First-principles data

formula & system & method & remark & result \\
\hline
bare 4H-SiC(11-20) & Br atom (bonded to Si of the surface) of reacted HBr (split into Br (on Si) and H (on C)), coverage 0.93 per nm² & PBEsol ΔSCF on r²SCAN+rVV10 geometries & not checked against measurements; other products may be lower & Br 3d5/2 BE shift (reference: Br attached to H in HBr vapor) -3.14 eV \\
clean monoclinic ZrO$_{2}$(-111) slab & Br atom (bonded to H, and to Zr of the surface) of intact adsorbed HBr, coverage 0.75 per nm² & PBEsol ΔSCF on r²SCAN+rVV10 geometries & not checked against measurements; at best metastable, as a reacted form is lower & Br 3d5/2 BE shift (reference: Br attached to H in HBr vapor) -0.69 eV \\
hydroxylated wurtzite ZnO(0001) (5.6 bridging OH/nm²) & Br atom (in Br3Sn; bonded to Sn) of the adsorbed product of the step O-H* + SnBr4 → O-SnBr3* + HBr, coverage 0.92 per nm² & r²SCAN ΔSCF on r²SCAN+rVV10 geometries & not checked against measurements; the slab has an unscreened polarization field; the product may have lower forms; less sure, as electrons probably drifted into a level that the hole pulls down & Br 3d5/2 BE shift (reference: Br attached to Sn in SnBr$_{4}$ vapor) -3.51 eV; final-state relaxation contribution to the Br 3d5/2 chemical shift from bromine bonded to tin in the free SnBr$_{4}$ molecule -1.20 eV \\
bare amorphous HfO2 & Br atom (bonded to Hf of the surface) of reacted HBr (split into Br (on Hf) and H (on O)), coverage 0.84 per nm² & HSE06 ΔSCF on r²SCAN+rVV10 geometries & not checked against measurements; one small patch, and a learned potential made the glass; other products may be lower & Br 3d5/2 BE shift (reference: Br attached to H in HBr vapor) -3.47 eV \\